Q: What does r2SCAN give for C_{i} diffusion in Ni2Si (space group #62) (highest saddle point for diffusion in the (100) plane, C coordinated by 4 Ni and 2 Si)?
A: The closest C-Ni contact is 1.80 Å, the closest C-Si contact is 1.80 Å, the C offset from the nearest ideal Si position is 1.35 Å and the site-to-site distance d for the C jump is 1.95 Å.

Q: What does r2SCAN give for C_{i} diffusion in Ni2Al3 (space group #164) (rate-limiting transition state for 3D diffusion, C with 2 Ni and 3 Al neighbors)?
A: The closest C-Ni contact is 1.77 Å, the closest C-Al contact is 1.94 Å, the C offset from the nearest ideal Ni position is 1.32 Å and the site-to-site distance d for the C jump is 1.22 Å.

Task: estimate the r2SCAN result for interstitial C at the Σ7 (321)[-111] symmetric tilt grain boundary in CsCl-type NiAl (3.26 solute atoms/nm²).
Answer: smallest distance between an carbon atom and any nickel atom 1.97 Å, smallest distance between an carbon atom and any aluminum atom 2.16 Å, QTAIM (Bader) atomic charge of the C solute -2.17 e and normal expansion relative to the clean grain boundary 0.07 Å